DFT results

We ran r2SCAN on Ni9Pt2Sb in No. 123 and found that its dNN(Ni–Pt) is 2.54 Å, its first-neighbor distance r(Ni–Ni) is 2.55 Å and its dNN(Ni–Sb) is 2.59 Å. When BaPdTe in P63/mmc is calculated with r²SCAN+rVV10, the dNN(Pd–Te) is 2.72 Å and the dNN(Ba–Pd) is 3.53 Å. We ran r²SCAN+U on Sr5Ca3Mn3Ti5O24 in P1 and found that its dNN(Mn–O) is 1.88 Å, its dNN(Ti–O) is 1.91 Å, its dNN(Ca–O) is 2.41 Å and its dNN(Sr–O) is 2.48 Å. When PdPt9In2 in No. 123 is calculated with r2SCAN, the dNN(Pd–Pt) is 2.78 Å, the first-neighbor distance r(Pt–Pt) is 2.78 Å and the dNN(Pt–In) is 2.82 Å. We ran r2SCAN on Zr4CuZn in P4/mcc and found that its first-neighbor distance r(Cu–Cu) is 2.46 Å, its first-neighbor distance r(Zn–Zn) is 2.46 Å and its dNN(Zr–Cu) is 2.86 Å. We ran r2SCAN on Sc4CSe in No. 15 and found that its dNN(Sc–C) is 2.27 Å and its dNN(Sc–Se) is 2.62 Å. When MgZn3Al in P21/m is calculated with r2SCAN, the first-neighbor distance r(Zn–Zn) is 2.51 Å, the dNN(Zn–Al) is 2.61 Å and the dNN(Mg–Zn) is 2.74 Å. We ran r2SCAN on Ba2In2Al in No. 12 and found that its dNN(In–Al) is 2.85 Å, its dNN(Ba–Al) is 3.60 Å and its dNN(Ba–In) is 3.60 Å.